Calculated properties

Task: estimate the PBEsol result for BaSnS<sub>3</sub> [Pm-3m].
Answer: volume 25.2 Å³ per atom

Q: What does PET-OMAD-S (machine-learned potential) give for TiMoSi [Pnma]?
A: The volume is 14.9 Å³ per atom.